Computed values

Calculations on gaseous B(SiH3)3⁺ (doublet, rearranged, cation of: tris(silyl)borane) with ωB97X-D3(BJ) yield a closest B-Si distance of 1.876 angstrom.
Calculations on migration of the boron interstitial in TiSi in No. 62 (at the highest saddle for diffusion in three dimensions, B next to 3 Si and 2 Ti) with r2SCAN yield a nearest B–Si separation of 1.94 angstrom, a nearest B–Ti separation of 1.99 angstrom, a distance from B to the nearest ideal Ti lattice site of 1.66 angstrom and a jump length of B of 2.81 angstrom.
With r2SCAN, we obtain for a boron interstitial defect (B_i) in RuSi in No. 221 (most stable site, B next to 2 Si and 4 Ru) a nearest B–Si separation of 1.86 angstrom, a nearest B–Ru separation of 2.13 angstrom and a distance from B to the nearest ideal Si lattice site of 1.46 angstrom.
With r2SCAN, we obtain for the B interstitial at a (113) twin boundary in C54-phase TiSi2 (1.4 solute atoms per nm², with a the shortest axis and c the longest) a shortest B-Si contact of 2.00 angstrom, a shortest B-Ti contact of 2.41 angstrom, a boron solute charge by Bader partitioning of -1.94 e and a normal expansion relative to the clean grain boundary of 0.00 angstrom.